crystal  symmetry  functional  lattice parameter a [Å]  b [Å]  cell length c [Å]  mass per unit volume [g/cc]  ⟨dNN⟩ [Å]  angle between the a and c axes of the conventional cell [degrees]
Mo4S3Se2Te3  Pm  PBE+D3(BJ)  5.689  3.313  13.10  6.874  2.495  92.53